We ran r2SCAN ΔSCF on r2SCAN+rVV10 geometries on a C atom (in CO; bonded to O, and to 3 Pt of the surface; one of 2 alike) of the adsorbed product of the step W(CO)5* → W(CO)4* + CO* (earlier: W(CO)6 dissociates at its bond to CO) on bare Pt(111) (coverage 0.94 per nm²) (remark: its lab check passed, but had no case like this; the program warned about the relaxation's electronic state; the product may have lower forms) and found that its C 1s core-level binding energy relative to EF (calibrated against one experimental peak) is 285.72 eV.